Within DFT-PBEsol, AlCuI4 (I-4) is found to have a stiffness matrix element C33 of 21.58 GPa, a stiffness matrix element C44 of 12.03 GPa, a Poisson's ratio (Hill) of 0.188, a polycrystalline longitudinal sound velocity of 2.007 km s⁻¹, a polycrystalline transverse sound velocity of 1.244 km s⁻¹ and a Debye temperature from elastic constants of 124.1 K. Within DFT-PBEsol, GaCd2NaS4 (I-42m) is found to have a stiffness matrix element C33 of 49.00 GPa, a stiffness matrix element C44 of 24.28 GPa, a Poisson's ratio (Hill) of 0.363, a polycrystalline longitudinal sound velocity of 4.255 km s⁻¹, a polycrystalline transverse sound velocity of 1.976 km s⁻¹ and a Debye temperature from elastic constants of 230.3 K.